{"compound": "α-cristobalite SiO2(101) with 4.9 single silanols per nm²", "system": "band of the Si-I stretch of I bonded to Si (mixed with the skeletal bend at SiH2 bonded to I and O; one mode per cell) at the reacting site before the step O-SiH2I* + H2O → O-SiH2(OH)* + HI (earlier: SiH2I2 binds at O-H and loses I as HI), 1.6 nm² cell", "method": "PBEsol", "remark": "not checked against measurements; less sure, as it couples to atoms that were held; rough, from few k-points", "in-plane IR intensity per cell (x + y) [km/mol]": 73}